DFT results

* triply charged cation [Ga(C₂H₃N₃)(H₂O)₅]³⁺ in water, octahedral, singlet, ligand bound by 1 ring N, protonated at ring N; ligand, in any protonation state: 1,2,3-triazole: ωB97M-V/SMD//B3LYP-D4 with no outer waters IAO partial charge of Ga 1.39 e, intrinsic atomic orbital charge on the 1,2,3-triazole ligand 0.36 e, mean IAO partial charge on the H₂O ligands 0.25 e, most positive IAO partial charge among the hydrogen atoms 0.459 e
* the Σ3 (110) twist grain boundary in CsCl-type NiAl: RPBE (remark: not checked against measurements) grain boundary energy 0.446 J/m²
* α-PbO₂-type polymorph of TiO₂ with 4 substitutional Ce (Ti site) per 8 TiO₂ units, one quasi-random realization, no residual stress: DFT (LDA) (remark: the same calculation in r2SCAN+rVV10 missed its lab check; the rutile cell is partly reconstructed; the α-PbO2-type cell is probably only metastable; the α-PbO2-type cell is partly reconstructed; these methods wrongly put other TiO2 phases below rutile; the α-PbO2-type cell's phonons weren't tested) total-energy difference (this phase minus rutile) -167.1 meV per formula unit
* cleavage by aqueous OH⁻ of the P–O bond in the PSG cluster model PO(OH)₂-OSi(OH)₃, 3 more waters included explicitly, 1 mol dm⁻³ etchant, proceeds directly with no adduct: LC-ωPBE-D3(BJ)/SMD//B3LYP-D4 (remark: this method missed its lab check) overall free-energy barrier ΔG‡ (25 °C, largest climb from the reactants or any earlier minimum) 138.3 kJ/mol, log10 of the reaction rate per bond in 1/s from the Eyring equation at 25 °C with 1 M etchant -11.4
* gas-phase reaction LaCp3 + H2O → LaCp2(OH) + CpH: PBE0-D3(BJ) (remark: not checked against measurements) enthalpy change of the reaction at 298 K 53.4 kJ/mol, reaction entropy ΔSr (298 K, 1 bar) 66 J/(mol K)
* gas-phase protolysis Pt(MeCp)(CH3)3 + HI → Pt(MeCp)(CH3)2I + CH4: r2SCAN-D4//ωB97X-D3(BJ) (remark: the same calculation in ωB97M-V missed its lab check on activation energies) TS enthalpy at 298 K relative to separated reactants (singlet pathway, step 1 of 2) 64.5 kJ/mol
* S in place of one Si atom 4.6 Å below the Si-terminated NiSi2(111) surface: RPBE on rescaled rev-vdW-DF2 geometries (remark: the same calculation in rev-vdW-DF2 missed its lab check on pure metals) substitutional formation energy E_f (μ_S from gaseous H₂S minus H₂, μ_Si from bulk solid Si) 1.64 eV
* amorphous In-Zn oxide (In:Zn = 2:1), In atom (bonded to 6 O at 2.11 to 2.55 Å), defect-free, quenched sample 2: LAK on r2SCAN geometries (remark: such values missed their lab check, which had only other elements; a learned potential made the glass; the sign means little, as η is near 1) ¹¹⁵In quadrupolar coupling constant C_Q 205 MHz